Computed values

With HSE06 on r²SCAN geometries, we obtain for a Ga atom (bonded to 4 O; 3.74 Å from the defect) at interstitial H (charge -1; as a hydroxyl; nearest metals Ga at 2.6 Å, Ga at 2.6 Å, Zn at 3.1 Å, Zn at 3.1 Å and Zn at 3.2 Å) in amorphous InGaZnO4 quenched at 3 K/ps (remark: such values missed their lab check; a learned potential made the glass; metals trap two of the electrons, and in HSE06 such forms are almost never as stable as charge +1; includes a lasting rearrangement of the glass) a ⁷¹Ga C_Q of 12.4 MHz.

Calculations on a Ga atom (bonded to 5 O at 1.83 to 2.04 Å) in amorphous In-Ga-O with In:Ga = 1:5 (defect-free quenched configuration #1) with r2SCAN (remark: such values missed their lab check; a learned potential made the glass) yield a ⁷¹Ga C_Q of -25.0 MHz and an asymmetry ηQ of the quadrupole coupling tensor of 0.51.

Calculations on a Ga atom (bonded to 5 O; 3.88 Å from the defect) at interstitial H (charge -1; as H on metal; nearest metals Zn at 1.8 Å, In at 1.8 Å, Ga at 2.5 Å, Ga at 3.1 Å and In at 3.2 Å) in a-In–Ga–Zn–O with cation ratio In:Ga:Zn = 2:2:1 with LAK on r²SCAN geometries (remark: such values missed their lab check; a learned potential made the glass; usually not the lowest form at this charge) yield a ⁷¹Ga C_Q of 16.1 MHz.

With LAK on r²SCAN geometries, we obtain for a Ga atom (bonded to 4 O at 1.81 to 1.93 Å) in amorphous In-Ga-Zn oxide (In:Ga:Zn = 1:3:2) (defect-free, quenched sample 2) (remark: such values missed their lab check; a learned potential made the glass) a ⁷¹Ga C_Q of 19.1 MHz.

With HSE06 on r²SCAN geometries, we obtain for a Ga atom (bonded to 4 O; 2.48 Å from the defect) at an O vacancy holding one H (charge +1; as H on metal; the missing O was bonded to 3 Ga; nearest metals Ga at 2.0 Å, Ga at 2.4 Å, Ga at 2.5 Å, Ga at 3.1 Å and Zn at 3.5 Å) in amorphous Ga-Zn-O with Ga:Zn = 5:1 (remark: such values missed their lab check; a learned potential made the glass) a ⁷¹Ga C_Q of -28.0 MHz.

With HSE06 on r²SCAN geometries, we obtain for a Ga atom (neighbours O at 1.81, 1.81 and 1.84 Å; H at 1.73 Å; nearest metal Zn at 2.72 Å; 1.73 Å from the defect) at an O vacancy holding two H (charge 0; as two H on metals; the missing O was bonded to 1 Ga and 2 Zn; nearest metals Zn at 1.8 Å, Zn at 1.9 Å, Ga at 2.4 Å, Zn at 3.3 Å and Ga at 3.3 Å) in a-In–Ga–Zn–O with cation ratio In:Ga:Zn = 1:1:4 (remark: such values missed their lab check; a learned potential made the glass) a ⁷¹Ga C_Q of 19.7 MHz and an asymmetry ηQ of the quadrupole coupling tensor of 0.59.

With HSE06 on r²SCAN geometries, we obtain for a Ga atom (bonded to 4 O; 2.76 Å from the defect) at an O vacancy holding two H (charge +2; as one H on metal and a hydroxyl; the missing O was bonded to 3 Ga; nearest metals Ga at 1.8 Å, Ga at 1.9 Å, Ga at 2.2 Å, Ga at 2.8 Å and Ga at 2.9 Å) in glassy Ga2O3 (remark: such values missed their lab check; a learned potential made the glass; the sign means little, as η is near 1) a ⁷¹Ga C_Q of 23.2 MHz.

Calculations on a Ga atom (bonded to 4 O; 3.38 Å from the defect) at an O vacancy holding one H (charge +1; as H on metal; the missing O was bonded to 3 In; nearest metals In at 2.0 Å, In at 2.2 Å, In at 2.5 Å, Ga at 3.4 Å and In at 3.4 Å) in amorphous In-Ga-O with In:Ga = 1:1 with HSE06 on r²SCAN geometries (remark: such values missed their lab check; a learned potential made the glass) yield a ⁷¹Ga C_Q of 22.6 MHz.

Calculations on a Ga atom (bonded to 4 O at 1.82 to 1.87 Å) in amorphous In-Ga-Zn oxide (In:Ga:Zn = 1:2:1) (defect-free, quenched sample 1) with r2SCAN (remark: such values missed their lab check; a learned potential made the glass; the sign means little, as η is near 1) yield a ⁷¹Ga C_Q of -13.4 MHz and an asymmetry ηQ of the quadrupole coupling tensor of 0.99.

With HSE06 on r²SCAN geometries, we obtain for a Ga atom (bonded to 5 O; 3.33 Å from the defect) at an O vacancy holding two H (charge +2; as one H on metal and a hydroxyl; the missing O was bonded to 3 In and 1 Zn; nearest metals In at 2.0 Å, Zn at 2.1 Å, In at 2.3 Å, In at 2.7 Å and Ga at 3.1 Å) in a-In–Ga–Zn–O with cation ratio In:Ga:Zn = 4:2:3 (remark: such values missed their lab check; a learned potential made the glass) a ⁷¹Ga C_Q of 11.6 MHz.